First-principles data

1. w-AlN, gallium–vacancy defect pair (Ga_{Al}–Vac_{N}), N↑ − N↓ equivalent to 0 μB at q = -1 and 1 μB at q = -2, higher-lying local minimum at q = -1: HSE06 hybrid DFT (remark: a lower electronic state was found; the carrier changes its orbital on the way; such barriers missed their lab check, and real ones can be far lower) Eb,n (classical, CC diagram, q = -1 before capture) 0.07 eV, non-radiative electron-capture barrier by Marcus theory, starting from charge state -1 0.05 eV
2. B1 MgO, substitutional silver on the magnesium site (Ag_{Mg}), spin state with total moment 1 μB for defect charge 0 and 0 μB for defect charge -1: HISS (remark: from an extrapolated curve; such barriers missed their lab check, and real ones can be far lower) Eb,p (classical, CC diagram, q = -1 before capture) 0.68 eV
3. bixbyite In2O3 (Ia-3, cubic), substitutional osmium on the indium site (Os_{In}), at the In site with 6 O neighbors (average distance 2.18 Å), spin moment 3 μB in the +2 charge state and 2 μB in the +1 charge state: DD-r²SCAN (remark: the host also self-traps holes; such barriers missed their lab check, and real ones can be far lower) Eb,p (classical, CC diagram, q = +1 before capture) 1.04 eV, non-radiative hole-capture barrier by Marcus theory, starting from charge state +1 1.01 eV
4. wurtzite GaN, iron–germanium defect pair (Fe_{Ga}–Ge_{Ga}), spin state with total moment 5 μB for defect charge +1 and 4 μB for defect charge 0: r2SCAN meta-GGA (remark: such barriers missed their lab check, and real ones can be far lower) Eb,n (classical, CC diagram, q = +1 before capture) 0.00 eV, non-radiative electron-capture barrier by Marcus theory, starting from charge state +1 0.00 eV, Eb,p (classical, CC diagram, q = 0 before capture) 1.22 eV, non-radiative hole-capture barrier by Marcus theory, starting from charge state 0 1.27 eV
5. wurtzite ZnO, copper–vacancy defect pair (Cu_{Zn}–Vac_{Zn}), N↑ − N↓ equivalent to 2 μB at q = -1 and 1 μB at q = -2, higher-lying local minimum at q = -1: HISS (remark: such barriers missed their lab check, and real ones can be far lower) Eb,n (classical, CC diagram, q = -1 before capture) 0.17 eV, non-radiative electron-capture barrier by Marcus theory, starting from charge state -1 0.29 eV, non-radiative hole-capture barrier by Marcus theory, starting from charge state -2 0.08 eV
6. hexagonal La2O3, substitutional carbon on the oxygen site (C_{O}), N↑ − N↓ equivalent to 1 μB at q = +5 and 0 μB at q = +4, higher-lying local minimum at q = +5: r2SCAN meta-GGA (remark: it has rearranged away from the named sites; one charge is never the lowest (negative U); an unsure charge correction; one charge would lose its carrier to a band; from an extrapolated curve; such barriers missed their lab check, and real ones can be far lower) Eb,n (classical, CC diagram, q = +5 before capture) 1.31 eV, non-radiative electron-capture barrier by Marcus theory, starting from charge state +5 1.75 eV
7. HfSiO4 (I41/amd), Ni on Hf's site, net spin 3 μB at charge -1 and 2 μB at charge -2: HSE06 hybrid DFT (remark: a real capture probably passes through an excited state; such barriers missed their lab check, and real ones can be far lower) Eb,p (classical, CC diagram, q = -2 before capture) 0.23 eV, non-radiative hole-capture barrier by Marcus theory, starting from charge state -2 0.13 eV
8. sapphire (Al2O3), substitutional arsenic on the aluminum site (As_{Al}), N↑ − N↓ equivalent to 1 μB at q = -3 and 0 μB at q = -4, higher-lying local minimum at q = -3: r2SCAN meta-GGA (remark: one charge is never the lowest (negative U); an unsure charge correction; the carrier changes its orbital on the way; such barriers missed their lab check, and real ones can be far lower) Eb,n (classical, CC diagram, q = -3 before capture) 0.08 eV, non-radiative electron-capture barrier by Marcus theory, starting from charge state -3 0.03 eV
9. InGaZnO4 (P2/m), Li on Zn's site next to N on O's site, with its cations ordered, on the O site with 2 Ga + 2 Zn neighbours at a mean 1.99 Å, net spin 1 μB at charge +3 and 2 μB at charge +2, in a metastable form at charge +2: DD-r²SCAN (remark: one charge is never the lowest (negative U); such barriers missed their lab check, and real ones can be far lower) Eb,p (classical, CC diagram, q = +2 before capture) 0.43 eV
10. monoclinic HfO2 (P2_1/c, monoclinic), titanium–lithium defect pair (Ti_{Hf}–Li_{i}), spin state with total moment 1 μB for defect charge 0 and 2 μB for defect charge -1: DD-r²SCAN (remark: from an extrapolated curve; such barriers missed their lab check, and real ones can be far lower) Eb,n (classical, CC diagram, q = 0 before capture) 0.04 eV
11. HfZrO4 (Pc, monoclinic), magnesium–vacancy defect pair (Mg_{Hf}–Vac_{O}), O site, CN = 2 Hf + 1 Zr, ⟨d⟩ = 2.11 Å, M = 0 μB (q = 0) and 1 μB (q = -1): r2SCAN meta-GGA (remark: the host also self-traps holes; such barriers missed their lab check, and real ones can be far lower) Eb,p (classical, CC diagram, q = -1 before capture) 1.63 eV, non-radiative hole-capture barrier by Marcus theory, starting from charge state -1 1.63 eV
12. beta-Ga2O3, magnesium–vacancy defect pair (Mg_{Ga}–Vac_{Ga}), Ga sites: CN = 4 to O, d_avg = 1.84 Å, and CN = 4 to O, d_avg = 1.84 Å, M = 2 μB (q = +2), 1 μB (q = +1): r2SCAN meta-GGA (remark: the same atoms are lower as another defect; one charge would lose its carrier to a band; from an extrapolated curve; such barriers missed their lab check, and real ones can be far lower) Eb,n (classical, CC diagram, q = +2 before capture) 1.66 eV, non-radiative electron-capture barrier by Marcus theory, starting from charge state +2 1.29 eV
13. β-Si3N4, magnesium–silicon defect pair (Mg_{Si}–Si_{N}), N site with 3 Si ligands, mean bond length 1.74 Å, net spin moment 0 μB when the charge is -1 and 1 μB when it is -2, metastable geometry at charge -1: DD-r²SCAN (remark: such barriers missed their lab check, and real ones can be far lower) Eb,n (classical, CC diagram, q = -1 before capture) 0.26 eV, non-radiative electron-capture barrier by Marcus theory, starting from charge state -1 0.30 eV, non-radiative hole-capture barrier by Marcus theory, starting from charge state -2 1.56 eV
14. rutile TiO2 (P42/mnm), Mo on Ti's site, net spin 0 μB at charge +2 and 1 μB at charge +1: DD-r²SCAN (remark: depends on the cell's size; the host also self-traps holes; such barriers missed their lab check, and real ones can be far lower) Eb,p (classical, CC diagram, q = +1 before capture) 0.47 eV, non-radiative hole-capture barrier by Marcus theory, starting from charge state +1 0.34 eV
15. rutile GeO2 (P42/mnm), Au on Ge's site, net spin 1 μB at charge 0 and 2 μB at charge -1: HSE06 hybrid DFT (remark: from an extrapolated curve; such barriers missed their lab check, and real ones can be far lower) Eb,p (classical, CC diagram, q = -1 before capture) 0.56 eV
16. alpha-quartz SiO2, zirconium–zirconium defect pair (Zr_{Si}–Zr_{Si}), N↑ − N↓ equivalent to 0 μB at q = 0 and 1 μB at q = -1, higher-lying local minimum at q = 0: DD-r²SCAN (remark: the same atoms are lower as another defect; the pair isn't bound at some charges; the carrier changes its orbital on the way; from an extrapolated curve; such barriers missed their lab check, and real ones can be far lower) Eb,n (classical, CC diagram, q = 0 before capture) 0.01 eV
17. ZrSiO4 (I41/amd), N on O's site, net spin 0 μB at charge +1 and 1 μB at charge 0: HSE06 hybrid DFT (remark: one charge is never the lowest (negative U); the same atoms are lower as another defect; a lower electronic state was found; the carrier changes its orbital on the way; one vibration describes it poorly; such barriers missed their lab check, and real ones can be far lower) Eb,p (classical, CC diagram, q = 0 before capture) 0.28 eV
18. cubic BAs (F-43m), Ni on B's site, net spin 2 μB at charge -1 and 1 μB at charge -2: HSE06 hybrid DFT (remark: the carrier changes its orbital on the way; from an extrapolated curve; such barriers missed their lab check, and real ones can be far lower) Eb,n (classical, CC diagram, q = -1 before capture) 0.01 eV
19. rutile SnO2 (P4_2/mnm, tetragonal), tin vacancy defect (Vac_{Sn}), spin state with total moment 2 μB for defect charge -2 and 1 μB for defect charge -3: HISS (remark: one charge is never the lowest (negative U); such barriers missed their lab check, and real ones can be far lower) Eb,n (classical, CC diagram, q = -2 before capture) 0.02 eV, non-radiative electron-capture barrier by Marcus theory, starting from charge state -2 0.02 eV, non-radiative hole-capture barrier by Marcus theory, starting from charge state -3 0.38 eV
20. wurtzite BeO, substitutional boron on the beryllium site (B_{Be}), spin state with total moment 1 μB for defect charge 0 and 0 μB for defect charge -1: r2SCAN meta-GGA (remark: one charge is never the lowest (negative U); such barriers missed their lab check, and real ones can be far lower) Eb,n (classical, CC diagram, q = 0 before capture) 0.00 eV, non-radiative electron-capture barrier by Marcus theory, starting from charge state 0 0.00 eV, Eb,p (classical, CC diagram, q = -1 before capture) 2.08 eV, non-radiative hole-capture barrier by Marcus theory, starting from charge state -1 1.29 eV
21. diamond cubic Si (Fd-3m, cubic), aluminum–gallium defect pair (Al_{Si}–Ga_{Si}), spin state with total moment 1 μB for defect charge -1 and 0 μB for defect charge -2: r2SCAN meta-GGA (remark: the pair isn't bound at some charges; from an extrapolated curve; such barriers missed their lab check, and real ones can be far lower) Eb,p (classical, CC diagram, q = -2 before capture) 0.78 eV
22. monoclinic ZrO2 (P2_1/c, monoclinic), nitrogen interstitial defect (N_{i}), spin state with total moment 1 μB for defect charge -2 and 0 μB for defect charge -3: r2SCAN meta-GGA (remark: one charge is never the lowest (negative U); the carrier changes its orbital on the way; the host also self-traps holes; from an extrapolated curve; such barriers missed their lab check, and real ones can be far lower) Eb,p (classical, CC diagram, q = -3 before capture) 0.08 eV
23. cubic Sc2O3, substitutional nitrogen on the oxygen site (N_{O}), spin state with total moment 1 μB for defect charge 0 and 0 μB for defect charge -1: HSE06 hybrid DFT (remark: such barriers missed their lab check, and real ones can be far lower) Eb,n (classical, CC diagram, q = 0 before capture) 1.16 eV, non-radiative electron-capture barrier by Marcus theory, starting from charge state 0 1.19 eV, non-radiative hole-capture barrier by Marcus theory, starting from charge state -1 0.23 eV
24. α-Ge, carbon–phosphorus defect pair (C_{Ge}–P_{Ge}), spin state with total moment 1 μB for defect charge 0 and 0 μB for defect charge -1: DD-r²SCAN (remark: the pair isn't bound at some charges; from an extrapolated curve; such barriers missed their lab check, and real ones can be far lower) Eb,n (classical, CC diagram, q = 0 before capture) 0.00 eV, Eb,p (classical, CC diagram, q = -1 before capture) 0.48 eV
25. zinc-blende SiGe (F-43m), C on Si's site next to interstitial H, an ordered alloy, net spin 0 μB at charge +1 and 1 μB at charge 0: r2SCAN meta-GGA (remark: the same atoms are lower as another defect; one charge would lose its carrier to a band; such barriers missed their lab check, and real ones can be far lower) Eb,p (classical, CC diagram, q = 0 before capture) 0.05 eV, non-radiative hole-capture barrier by Marcus theory, starting from charge state 0 0.05 eV
26. Si2N2O (Cmc2_1, orthorhombic), substitutional antimony on the silicon site (Sb_{Si}), N↑ − N↓ equivalent to 1 μB at q = -2 and 0 μB at q = -3, higher-lying local minimum at q = -2: HSE06 hybrid DFT (remark: one charge is never the lowest (negative U); the same atoms are lower as another defect; such barriers missed their lab check, and real ones can be far lower) Eb,n (classical, CC diagram, q = -2 before capture) 0.00 eV, non-radiative electron-capture barrier by Marcus theory, starting from charge state -2 0.00 eV
27. rhombohedral perovskite LaAlO3, substitutional chromium on the aluminum site (Cr_{Al}), spin state with total moment 2 μB for defect charge +1 and 3 μB for defect charge 0: DD-r²SCAN (remark: the carrier changes its orbital on the way; from an extrapolated curve; such barriers missed their lab check, and real ones can be far lower) Eb,p (classical, CC diagram, q = 0 before capture) 0.08 eV
28. cuprite Cu2O, hydrogen interstitial defect (H_{i}), N↑ − N↓ equivalent to 1 μB at q = 0 and 0 μB at q = -1, higher-lying local minimum at q = -1: r2SCAN meta-GGA (remark: one charge would lose its carrier to a band; such barriers missed their lab check, and real ones can be far lower) Eb,n (classical, CC diagram, q = 0 before capture) 0.27 eV, non-radiative electron-capture barrier by Marcus theory, starting from charge state 0 0.29 eV, Eb,p (classical, CC diagram, q = -1 before capture) 2.32 eV
29. zinc blende InP (F-43m, cubic), indium self-interstitial (In_{i}), spin state with total moment 0 μB for defect charge +3 and 1 μB for defect charge +2: r2SCAN meta-GGA (remark: such barriers missed their lab check, and real ones can be far lower) Eb,n (classical, CC diagram, q = +3 before capture) 0.65 eV, non-radiative electron-capture barrier by Marcus theory, starting from charge state +3 0.42 eV, Eb,p (classical, CC diagram, q = +2 before capture) 0.05 eV, non-radiative hole-capture barrier by Marcus theory, starting from charge state +2 0.06 eV
30. zinc blende GaP (F-43m, cubic), substitutional titanium on the gallium site (Ti_{Ga}), spin state with total moment 1 μB for defect charge 0 and 2 μB for defect charge -1: HISS (remark: such barriers missed their lab check, and real ones can be far lower) Eb,n (classical, CC diagram, q = 0 before capture) 1.40 eV, non-radiative electron-capture barrier by Marcus theory, starting from charge state 0 1.23 eV